With DFT-r2SCAN, we obtain for Mg2Ag12Ga7 [P-3] an Ag 4d partial density of states at the Fermi level per eV per Ag atom of 0.067, a Ga 4s partial density of states at the Fermi level per eV per Ga atom of 0.095 and a Ga 4p partial density of states at the Fermi level per eV per Ga atom of 0.51.
With DFT-r2SCAN, we obtain for LaMgCuGa2 [I-4m2] a La 5d partial density of states at the Fermi level per eV per La atom of 0.80, a La 4f partial density of states at the Fermi level per eV per La atom of 0.075, a Cu 3d partial density of states at the Fermi level per eV per Cu atom of 0.096, a Ga 4s partial density of states at the Fermi level per eV per Ga atom of 0.037 and a Ga 4p partial density of states at the Fermi level per eV per Ga atom of 0.43.
Calculations on Ba₄MnSb₃O₁₂ [Im3̄m] with r²SCAN+U yield a Ba 5d partial density of states at the Fermi level per eV per Ba atom of 0.003, a Mn 3d partial density of states at the Fermi level per eV per Mn atom of 0.036, a Sb 5s partial density of states at the Fermi level per eV per Sb atom of 0.18, a Sb 5p partial density of states at the Fermi level per eV per Sb atom of 0.024 and an O 2p partial density of states at the Fermi level per eV per O atom of 0.049.
With DFT-r2SCAN, we obtain for La₂Pd₄Sn₃Bi [P4̄m2] a La 5d partial density of states at the Fermi level per eV per La atom of 0.86, a La 4f partial density of states at the Fermi level per eV per La atom of 0.11, a Pd 4d partial density of states at the Fermi level per eV per Pd atom of 0.30, a Sn 5s partial density of states at the Fermi level per eV per Sn atom of 0.056, a Sn 5p partial density of states at the Fermi level per eV per Sn atom of 0.61 and a Bi 6s partial density of states at the Fermi level per eV per Bi atom of 0.12.
Calculations on EuCdBi₂ [I4/mmm] with r²SCAN+rVV10 yield a Eu 5d partial density of states at the Fermi level per eV per Eu atom of 0.16, a Eu 4f partial density of states at the Fermi level per eV per Eu atom of 0.85, a Cd 4d partial density of states at the Fermi level per eV per Cd atom of 0.005, a Bi 6s partial density of states at the Fermi level per eV per Bi atom of 0.017 and a Bi 6p partial density of states at the Fermi level per eV per Bi atom of 0.28.
Calculations on Sr₂GeSbTe₅ [Cmc2₁] with r²SCAN+rVV10 yield a Te 5p partial density of states at the Fermi level per eV per Te atom of 0.18.
With DFT-r2SCAN, we obtain for PuPt [Cmcm] a Pu 6d partial density of states at the Fermi level per eV per Pu atom of 0.58, a Pu 5f partial density of states at the Fermi level per eV per Pu atom of 0.76 and a Pt 5d partial density of states at the Fermi level per eV per Pt atom of 0.15.
Calculations on ordered La₃BiTe₁.₅S₀.₅ [C2/m] with r²SCAN+rVV10 yield a La 5d partial density of states at the Fermi level per eV per La atom of 0.48, a La 4f partial density of states at the Fermi level per eV per La atom of 0.098, a Bi 6s partial density of states at the Fermi level per eV per Bi atom of 0.002, a Bi 6p partial density of states at the Fermi level per eV per Bi atom of 0.058, a Te 5s partial density of states at the Fermi level per eV per Te atom of 0.003 and a Te 5p partial density of states at the Fermi level per eV per Te atom of 0.043.
Calculations on Ti₄Ta₂WMo₂ [P1̄] with DFT-r2SCAN yield a Ti 3d partial density of states at the Fermi level per eV per Ti atom of 1.02, a Ta 5d partial density of states at the Fermi level per eV per Ta atom of 0.71, a W 5d partial density of states at the Fermi level per eV per W atom of 0.50 and a Mo 4d partial density of states at the Fermi level per eV per Mo atom of 0.45.
With DFT-r2SCAN, we obtain for Mg₈Pt₂In [C2/m] a Pt 5d partial density of states at the Fermi level per eV per Pt atom of 0.12, an In 5s partial density of states at the Fermi level per eV per In atom of 0.051 and an In 5p partial density of states at the Fermi level per eV per In atom of 0.66.
With DFT-r2SCAN, we obtain for CaY₂Sn₂ [P4/mbm] an Y 4d partial density of states at the Fermi level per eV per Y atom of 0.57, a Ca 3d partial density of states at the Fermi level per eV per Ca atom of 0.25, a Sn 5s partial density of states at the Fermi level per eV per Sn atom of 0.009 and a Sn 5p partial density of states at the Fermi level per eV per Sn atom of 0.17.
With DFT-r2SCAN, we obtain for UPuRuPd [F4̄3m] a U 6d partial density of states at the Fermi level per eV per U atom of 0.10, a U 5f partial density of states at the Fermi level per eV per U atom of 0.51, a Pu 6d partial density of states at the Fermi level per eV per Pu atom of 0.12, a Pu 5f partial density of states at the Fermi level per eV per Pu atom of 0.70, a Ru 4d partial density of states at the Fermi level per eV per Ru atom of 0.26 and a Pd 4d partial density of states at the Fermi level per eV per Pd atom of 0.053.